DFT results

We ran DFT-r2SCAN on Ag2CdSnTe2Se2 [Fmm2] and found that its bulk modulus K is 45 GPa.
We ran DFT-r2SCAN on Er2Os [Pnma, orthorhombic] (remark: −2.50 eV and −3.50 eV on other faces) and found that its DFT-r2SCAN CO adsorption energy is -2.89 eV.
When Y3MgZn4 [P4/mmm, tetragonal] is calculated with r2SCAN+rVV10, the area-averaged γ of the equilibrium crystal shape (ECS) is 1.27 J/m^2, the relative area of the most exposed facet family in the Wulff construction is 28 %, the flatness of the equilibrium crystal habit is 1, the elongation ratio of the Wulff shape is 1.01, the sphericity of the Wulff shape is 0.95 and the formation energy ΔEf for a 5 nm crystallite is -0.098 eV per atom.
When TiSnO4 [Cmmm] is calculated with the study of doping limits (r2SCAN, against HSE06's band edges), the EC − EF at the n-type doping limit is -0.31 eV and the p-type doping limit relative to the valence band maximum is 1.10 eV.